First-principles data

nickel gallium tin oxide NiGaSn2O6 (R3, No. 146) by DFT-LDA -> N(E) within ~0.4 eV of E_F 0.264 states/eV per atom, spin polarization near the Fermi level -78.10 %, largest atomic spin magnetic moment 1.281 μB
intermetallic NbPd (C2/m, No. 12) by HSE06 hybrid DFT -> calculated E_g 0.00 eV
BiInO3 (Pnma), (001) surface, 11.2 Å film by DFT-LDA -> calculated E_g (direct) 2.236 eV
Ba2MgAl2As4 (P-1), Na substituting for Mg, 1 in 4 by PBEsol+D3(BJ) (remark: doubtful: it includes the strain energy of another functional's geometry) -> energy of substitution 0.57 eV
gallium copper telluride Ga7CuTe9 (P1, No. 1), intermediate defect pair by HSE06 hybrid DFT -> calculated largest gap near E_F 1.070 eV, calculated electronic gap between occupied and empty levels 1.070 eV
calcium lanthanum copper telluride CaLaCuTe3 (P2_1/m, No. 11), (110)-oriented surface, 7.7 Å thin film by HSE06 hybrid DFT -> electron affinity (EA) 2.95 eV
calcium vanadium oxide CaV2O5 (P2_1/m, No. 11), chlorine at the oxygen position (Cl_O) (next to 3 V), substituted fraction x = 1/20 by r2SCAN meta-GGA -> energy of substitution 4.27 eV
intermetallic MoNi2Cu (P4/mmm, No. 123), (110)-oriented surface, 5.5 Å thin film by DFT-LDA (remark: doubtful) -> N(E) within ~0.2 eV of E_F 0.720 states/eV per atom
barium lead tantalum oxide BaPbTa2O6 (P4/mmm, No. 123) by LAK -> N(E) within ~0.4 eV of E_F 0.355 states/eV per atom
InSbSnTe4 (R3m, No. 160), two-dimensional (2D) nanosheet, 1-layer by r2SCAN+rVV10 (remark: doubtful) -> electron affinity (EA) 4.95 eV
intermetallic TaW6 (R-3, No. 148), (10-10)-oriented surface, 3.4 Å thin film by PET-OMat-S (machine-learned potential) -> surface energy γ 3.29 J/m2
strontium hafnium oxide SrHfO3 (Cmcm, No. 63), sodium at the strontium position (Na_Sr) (8-fold site), substituted fraction x = 1/8 by r2SCAN meta-GGA -> a 8.129 Å, b 8.218 Å, unit-cell parameter c 8.188 Å, mean distance between the dopant and its 8 nearest neighbours 2.813 Å, per-atom volume change ΔV/V_0 -0.047 %